Simulation summary

Formula, Symmetry, Case, Theory, Mean nearest-neighbour (NN) distance of aluminum for a coordination number of 8 [Å]
FeRuAlP, Pmm2, 2 + 2 superlattice, GGA-PBEsol, 2.532